First-principles data

disordered RuO₂ layer on Ru(0001), with 3.8 OH per nm² (a model of ruthenium's native oxide), 3-hexyne adsorbed, cell footprint 1.57 nm²; optB88-vdW//r2SCAN+rVV10 (remark: not checked against measurements; its electronic state is in doubt; one patch of a glass that a learned potential made); molecular adsorption energy (negative if bound): -1.23 eV
a-HfO₂ slab with 6.7 surface OH per nm², reaction O-H* + Mo(cht)(CO)3 → O-Mo(CO)3(cht·H)* (Mo(cht)(CO)3 = tricarbonyl(cycloheptatriene)molybdenum), A = 1.19 nm², P = 10 Pa; transition-state theory on HSE06-D3(BJ)//r2SCAN+rVV10 (remark: r2SCAN+rVV10 missed its lab check on sticking probabilities; a higher saddle may lie on the way; a lower path may exist; one patch of a glass that a learned potential made; the product can fall back, so it assumes a further step that takes 1 s; with estimated vibrations); log10 of the net turnover frequency in s⁻¹ at 150 °C, neglecting competing reactions: -9.7; log10 of the net turnover frequency in s⁻¹ at 250 °C, neglecting competing reactions: -9.4; log10 of the net turnover frequency in s⁻¹ at 350 °C, neglecting competing reactions: -10.5; log10 of the net turnover frequency in s⁻¹ at 450 °C, neglecting competing reactions: -11.2
model SiOCH: methylated a-SiO₂, 2.8 Si-CH₃ nm⁻², 1.4 OH nm⁻², reaction O-H* + NiCp2 → O-Ni(C5H5)* + CpH (NiCp2 = bis(cyclopentadienyl)nickel), cell footprint 1.45 nm²; optB88-vdW//r2SCAN+rVV10 (remark: not checked against measurements; one patch of a glass that a learned potential made; the slab may have a lower form); net reaction energy with reactants and products at infinite separation: 0.21 eV; annealed-surface reaction energy, separated reactants to separated products: 0.05 eV
clean molybdenum (110) surface, reaction [C6H17N2Si]* + Mo(CO)6 → [C6H17N2Si]Mo(CO)5* + CO at a full inhibitor layer of bis(dimethylamino)dimethylsilane (bound by SiMe2(NMe2)2 → SiC6H17N2* + ½ H2; 2.0 per nm²), A = 1.54 nm², P = 10 Pa; transition-state theory on optB88-vdW//r2SCAN+rVV10 (remark: not checked against measurements; an unconfirmed saddle; other bonds change too; with estimated vibrations); log10 of the net turnover frequency in s⁻¹ at 150 °C, neglecting competing reactions: -19.5; log10 of the net turnover frequency in s⁻¹ at 250 °C, neglecting competing reactions: -16.5; log10 of the net turnover frequency in s⁻¹ at 350 °C, neglecting competing reactions: -14.4
clean copper (110) surface, RuO4 adsorbed, cell footprint 1.08 nm²; r2SCAN+rVV10; dipole moment change per cell upon adsorption (positive end outward = positive): -0.44 e Å; work function change ΔΦ on adsorption: 0.67 eV; ZPE correction to E_ads: -0.02 eV; harmonic entropy change of adsorption, ΔS_ads(250 °C, 1 bar): -179 J/(mol K)
clean tungsten (110) surface, reaction [C3H2N2]H* + Hf(NMe2)4 → [C3H2N2]Hf(NMe2)3* + HNMe2 (Hf(NMe2)4 = tetrakis(dimethylamido)hafnium) at a full inhibitor layer of imidazole (bound by imidazole → C3H3N2* + ½ H2; 6.1 per nm²), A = 1.48 nm², P = 10 Pa; transition-state theory on optB88-vdW//r2SCAN+rVV10 (remark: not checked against measurements; with estimated vibrations); Arrhenius parameter E_a for the rate constant from the adsorbed state at 250 °C: 1.25 eV; log10 k_fwd (k_fwd in s⁻¹, adsorbed reactant) at 250 °C: -3.5; common logarithm of the rate coefficient for the reverse process (per second) at 250 °C: 12.6; lg of the reactive collision probability at the surface at 250 °C: -15.4
bare TiN(100) surface, reaction Mo(CO)6 → Mo(CO)5* + CO* at a full inhibitor layer of 2,2,6,6-tetramethyl-3,5-heptanedione (enol) (bound by Hthd → C11H19O2* + ½ H2; 1.7 per nm²), cell footprint 1.78 nm²; r2SCAN+rVV10 (remark: not checked against measurements; an unconfirmed saddle); ΔE‡ relative to the separated reactants: 0.02 eV; change in transition-state energy due to the inhibitor (inhibited − uninhibited, most favorable site on each): 1.11 eV
clean cobalt (0001) surface, H2O adsorbed on a full inhibitor layer of acetic acid (bound by AcOH → C2H3O2* + ½ H2; 6.8 per nm²), cell footprint 1.47 nm²; rev-vdW-DF2//r2SCAN+rVV10 (remark: r2SCAN+rVV10 missed its lab check on layers' densities and losses); molecular adsorption energy (negative if bound): -0.54 eV